Calculated properties

formula	symmetry	case	theory	remark	result
m-HfO2	-	complex of the O vacancy and O-site N, charge 0, spin 1/2, on the O site with 4 Hf at a mean 2.20 Å and the O site with 3 Hf at a mean 2.08 Å, about C1 symmetry, nucleus: O with 3 Hf at 2.05 to 2.12 Å, 3.62 Å from the atom with the most spin	r²SCAN on HSE06 geometries	in a test radical the isotropic part was over 25% off the all-electron value	isotropic ¹⁷O hyperfine constant A_iso -13.0 MHz; anisotropic ¹⁷O hyperfine coupling constant b (A∥ = a + 2b) -3.36 MHz
α-quartz SiO2	P3221	C on O's site next to Sn on Si's site, charge +1, spin 1/2, about C1 symmetry, nucleus: O with 2 Si at 1.62 Å, 3.04 Å from the atom with the most spin	PBEsol on HSE06 geometries	this charge is never the stable one	isotropic ¹⁷O hyperfine constant A_iso -11.3 MHz; anisotropic ¹⁷O hyperfine coupling constant b (A∥ = a + 2b) -1.18 MHz; oxygen-17 quadrupole coupling constant (QCC) -5.83 MHz; Voronoi spin population of the atom 0.008 electrons